Computed values

Within DFT-r2SCAN, a (10-10) slab of hexagonal Al3Ga2IrSc3 in P-62m, no. 189 (t_film = 17.2 Å) is found to have an average nearest-neighbor distance ⟨d_NN⟩ of 2.644 angstrom, a slab thickness between the outermost nuclei of 16.06 angstrom and a smallest interatomic separation of 2.574 angstrom.